Calculated properties

compound	space group	case	theory	remark	result
cesium hexachlororuthenate(IV)	Fm-3m	(110)-oriented surface, 3.6 Å thick film	r²SCAN	doubtful: the reference from which the result counts may be unsound	surface energy per unit area 0.13 J/m2
AsPTe$_{3}$	C2/m, monoclinic	-	rVV10	-	ΔE$_{f}$ 0.10 eV atom⁻¹
copper thiophosphate (Cu$_{3}$PS$_{4}$)	P$\bar{4}$3m, cubic	neutral missing copper atom (VCu), relative to the pure elements, supercell of 32 atoms	LDA	doubtful: it includes the strain energy of another functional's geometry	E$_{form}$ 0.55 eV
rubidium potassium palladium fluoride (Rb$_{2}$KPdF$_{6}$)	I4/m, tetragonal	-	r²SCAN	-	N(E) within ~0.4 eV of E$_{F}$ 0.285 states/eV per atom
Bi$_{5}$SbS$_{4}$Te$_{5}$	P3m1, trigonal	-	rVV10	-	B$_{0}$ 37 GPa
scandium copper zirconium selenide (ScCuZrSe$_{4}$)	Imma, orthorhombic	-	r2SCAN+D3(BJ)-ATM	-	theoretical HOMO-LUMO energy gap ΔE$_{HL}$ 0.000 eV
NiSeS	P213	(001) surface, 14.2 Å film	LDA	-	electron work function 4.99 eV
calcium metagermanate perovskite	Pnma, orthorhombic	strontium incorporated on the calcium sublattice (SrCa), sublattice concentration 1/8	r²SCAN	-	substitution energy 0.44 eV